## Bi1 S6 Sc3 (space group P2_1/m, #11)
r2SCAN+rVV10 results
lattice thermal conductivity along a at 300 K by the Boltzmann equation in r2SCAN: 1.15 W/(m K)
lattice thermal conductivity along b at 300 K by the Boltzmann equation in r2SCAN: 2.77 W/(m K)
lattice thermal conductivity along c at 300 K by the Boltzmann equation in r2SCAN: 1.59 W/(m K)
free path beyond which half of the heat is carried at 300 K by the Boltzmann equation in r2SCAN: 6.3 nm
mean lattice thermal conductivity with one isotope of each element at 300 K by the Boltzmann equation in r2SCAN: 1.84 W/(m K)
share of the heat-carrying phonons' scattering that is by four-phonon collisions at 300 K by the Boltzmann equation in r2SCAN: 8.8 %

## LiCuIn2Se4 (space group I-4)
r2SCAN+rVV10 results
lattice thermal conductivity along a at 300 K by the Boltzmann equation in r2SCAN: 5.56 W/(m K)
lattice thermal conductivity along b at 300 K by the Boltzmann equation in r2SCAN: 5.56 W/(m K)
lattice thermal conductivity along c at 300 K by the Boltzmann equation in r2SCAN: 5.96 W/(m K)
free path beyond which half of the heat is carried at 300 K by the Boltzmann equation in r2SCAN: 116.6 nm
mean lattice thermal conductivity with one isotope of each element at 300 K by the Boltzmann equation in r2SCAN: 5.76 W/(m K)
share of the heat-carrying phonons' scattering that is by four-phonon collisions in r2SCAN with dispersion forces at 300 K: 20.3 %

## CuAu-type InGaAs2
r2SCAN+rVV10 results
lattice thermal conductivity along a at 300 K by the Boltzmann equation in r2SCAN: 21.80 W/(m K)
lattice thermal conductivity along b at 300 K by the Boltzmann equation in r2SCAN: 21.80 W/(m K)
lattice thermal conductivity along c at 300 K by the Boltzmann equation in r2SCAN: 19.13 W/(m K)
free path beyond which half of the heat is carried at 300 K by the Boltzmann equation in r2SCAN: 228.9 nm
mean lattice thermal conductivity with one isotope of each element at 300 K by the Boltzmann equation in r2SCAN: 21.02 W/(m K)
share of the heat-carrying phonons' scattering that is by four-phonon collisions at 300 K by the Boltzmann equation in r2SCAN: 12.3 %
measured: In0.5Ga0.5As (alloy, F-43m): thermal conductivity 0.05 W/(cm K) (polycrystal, lattice part, minimum of the alloy series)

## zircon-type ZrSiO4
r2SCAN results
lattice thermal conductivity along a at 300 K by the Boltzmann equation in r2SCAN: 20.14 W/(m K)
lattice thermal conductivity along b at 300 K by the Boltzmann equation in r2SCAN: 20.14 W/(m K)
lattice thermal conductivity along c at 300 K by the Boltzmann equation in r2SCAN: 24.12 W/(m K)
free path beyond which half of the heat is carried at 300 K by the Boltzmann equation in r2SCAN: 54.6 nm
mean lattice thermal conductivity with one isotope of each element at 300 K by the Boltzmann equation in r2SCAN: 21.89 W/(m K)
share of the heat-carrying phonons' scattering that is by four-phonon collisions at 300 K by the Boltzmann equation in r2SCAN: 3.9 %
measured: thermal conductivity 0.0401 W/(cm K) (zircon, single crystal, in the basal plane, 318.7 K, natural crystal with some impurity), thermal conductivity 4.05 W/(m K) (zircon, single crystal, along c, 311 K, natural mineral, high vacuum apparatus)

## Hg2GeSiP4 (space group I-4)
r2SCAN results
lattice thermal conductivity along a at 300 K by the Boltzmann equation in r2SCAN: 2.74 W/(m K)
lattice thermal conductivity along b at 300 K by the Boltzmann equation in r2SCAN: 2.74 W/(m K)
lattice thermal conductivity along c at 300 K by the Boltzmann equation in r2SCAN: 2.37 W/(m K)
free path beyond which half of the heat is carried at 300 K by the Boltzmann equation in r2SCAN: 80.2 nm
mean lattice thermal conductivity with one isotope of each element at 300 K by the Boltzmann equation in r2SCAN: 2.67 W/(m K)
share of the heat-carrying phonons' scattering that is by four-phonon collisions at 300 K by the Boltzmann equation in r2SCAN: 26.5 %

## chalcopyrite silver gallium diselenide (space group I-42d, #122)
r2SCAN results
lattice thermal conductivity along a at 300 K by the Boltzmann equation in r2SCAN: 0.85 W/(m K)
lattice thermal conductivity along b at 300 K by the Boltzmann equation in r2SCAN: 0.85 W/(m K)
lattice thermal conductivity along c at 300 K by the Boltzmann equation in r2SCAN: 0.74 W/(m K)
free path beyond which half of the heat is carried at 300 K by the Boltzmann equation in r2SCAN: 8.1 nm
mean lattice thermal conductivity with one isotope of each element at 300 K by the Boltzmann equation in r2SCAN: 0.82 W/(m K)
share of the heat-carrying phonons' scattering that is by four-phonon collisions at 300 K by the Boltzmann equation in r2SCAN: 35.0 %
measured: thermal conductivity 1.1 W/(m K) (single crystal, in the basal plane), thermal conductivity 1 W/(m K) (single crystal, along c)

## rhombohedral tetraaluminium tricarbide
r2SCAN results
lattice thermal conductivity along a at 300 K by the Boltzmann equation in r2SCAN: 28.52 W/(m K)
lattice thermal conductivity along b at 300 K by the Boltzmann equation in r2SCAN: 28.52 W/(m K)
lattice thermal conductivity along c at 300 K by the Boltzmann equation in r2SCAN: 28.22 W/(m K)
free path beyond which half of the heat is carried at 300 K by the Boltzmann equation in r2SCAN: 53.9 nm
mean lattice thermal conductivity with one isotope of each element at 300 K by the Boltzmann equation in r2SCAN: 28.47 W/(m K)
share of the heat-carrying phonons' scattering that is by four-phonon collisions at 300 K by the Boltzmann equation in r2SCAN: 4.0 %

## Mg4 Se1 Te3 (space group P-4m2, #115)
r2SCAN results
lattice thermal conductivity along a at 300 K by the Boltzmann equation in r2SCAN: 12.47 W/(m K)
lattice thermal conductivity along b at 300 K by the Boltzmann equation in r2SCAN: 12.47 W/(m K)
lattice thermal conductivity along c at 300 K by the Boltzmann equation in r2SCAN: 10.08 W/(m K)
free path beyond which half of the heat is carried at 300 K by the Boltzmann equation in r2SCAN: 101.7 nm
mean lattice thermal conductivity with one isotope of each element at 300 K by the Boltzmann equation in r2SCAN: 12.33 W/(m K)
share of the heat-carrying phonons' scattering that is by four-phonon collisions at 300 K by the Boltzmann equation in r2SCAN: 16.1 %

## Pb1 Sc2 Te4 (space group C2/m, #12)
r2SCAN+rVV10 results
lattice thermal conductivity along a at 300 K by the Boltzmann equation in r2SCAN: 1.00 W/(m K)
lattice thermal conductivity along b at 300 K by the Boltzmann equation in r2SCAN: 1.67 W/(m K)
lattice thermal conductivity along c at 300 K by the Boltzmann equation in r2SCAN: 1.16 W/(m K)
free path beyond which half of the heat is carried at 300 K by the Boltzmann equation in r2SCAN: 22.4 nm
mean lattice thermal conductivity with one isotope of each element at 300 K by the Boltzmann equation in r2SCAN: 1.29 W/(m K)
share of the heat-carrying phonons' scattering that is by four-phonon collisions at 300 K by the Boltzmann equation in r2SCAN: 8.9 %

## Lu4 O9 Ra3 (space group R-3, #148)
r2SCAN results
lattice thermal conductivity along a at 300 K by the Boltzmann equation in r2SCAN: 1.75 W/(m K)
lattice thermal conductivity along b at 300 K by the Boltzmann equation in r2SCAN: 1.75 W/(m K)
lattice thermal conductivity along c at 300 K by the Boltzmann equation in r2SCAN: 1.97 W/(m K)
free path beyond which half of the heat is carried at 300 K by the Boltzmann equation in r2SCAN: 9.8 nm
mean lattice thermal conductivity with one isotope of each element at 300 K by the Boltzmann equation in r2SCAN: 1.83 W/(m K)
share of the heat-carrying phonons' scattering that is by four-phonon collisions at 300 K by the Boltzmann equation in r2SCAN: 12.8 %

## Cl4 Li2 Mg1 (space group Imma, #74)
r2SCAN results
lattice thermal conductivity along a at 300 K by the Boltzmann equation in r2SCAN: 1.98 W/(m K)
lattice thermal conductivity along b at 300 K by the Boltzmann equation in r2SCAN: 3.08 W/(m K)
lattice thermal conductivity along c at 300 K by the Boltzmann equation in r2SCAN: 1.96 W/(m K)
free path beyond which half of the heat is carried at 300 K by the Boltzmann equation in r2SCAN: 16.1 nm
mean lattice thermal conductivity with one isotope of each element at 300 K by the Boltzmann equation in r2SCAN: 2.36 W/(m K)
share of the heat-carrying phonons' scattering that is by four-phonon collisions at 300 K by the Boltzmann equation in r2SCAN: 11.9 %

## Ba9Nb2O(CN2)N8 (space group P-1)
r2SCAN results
lattice thermal conductivity along a at 300 K by the Boltzmann equation in r2SCAN: 0.96 W/(m K)
lattice thermal conductivity along b at 300 K by the Boltzmann equation in r2SCAN: 0.86 W/(m K)
lattice thermal conductivity along c at 300 K by the Boltzmann equation in r2SCAN: 0.96 W/(m K)
free path beyond which half of the heat is carried at 300 K by the Boltzmann equation in r2SCAN: 14.4 nm
mean lattice thermal conductivity with one isotope of each element at 300 K by the Boltzmann equation in r2SCAN: 0.92 W/(m K)
share of the heat-carrying phonons' scattering that is by four-phonon collisions at 300 K by the Boltzmann equation in r2SCAN: 18.1 %